DFT results

According to DFT (LDA), Sc2CuNi5Ge (Cm) (remark: doubtful: it includes the strain energy of another functional's geometry) has a ΔH_mix relative to Sc2Ni6Ge (C2/m) and Sc2Cu6Ge (C2/m) of 9.289 meV/atom.
At the DFT (LDA) level, Cu5 Ge1 Ni1 Sc2 (Cm, No. 8) (remark: doubtful: it includes the strain energy of another functional's geometry) shows a ΔH_mix relative to Sc2Ni6Ge (C2/m) and Sc2Cu6Ge (C2/m) of -10.73 meV/atom.